First-principles data

Li<sub>5</sub>Mn<sub>3</sub>Si<sub>2</sub>O<sub>10</sub> [P1, No. 1]
functional: PBE+U
heat of formation: -2.46 eV per atom

PdCu<sub>7</sub> [Pmm2, No. 25]
functional: PW91
remark: doubtful: it includes the strain energy of another functional's geometry
heat of formation: -0.01 eV per atom

RuCo<sub>3</sub> [C2/m, No. 12]
functional: DFT (PBE)
heat of formation: 0.15 eV per atom

Ba<sub>3</sub>Rh<sub>2</sub>CrO<sub>9</sub> [P6<sub>3</sub>/mmc, No. 194]
functional: PBE+U
heat of formation: -2.26 eV per atom

niobium diselenide [I4<sub>1</sub>/amd, No. 141]
functional: r2SCAN meta-GGA
remark: doubtful: it includes the strain energy of another functional's geometry
heat of formation: -0.73 eV per atom

magnesium hafnate [R-3, No. 148]
functional: DFT (PBE)
heat of formation: -3.20 eV per atom

GaAl<sub>2</sub>AsSb<sub>2</sub> [Cm, No. 8]
functional: r2SCAN+SOC
heat of formation: -0.34 eV per atom

PtCoGe [F-43m, No. 216]
functional: DFT-LDA
remark: doubtful: it includes the strain energy of another functional's geometry
heat of formation: -0.20 eV per atom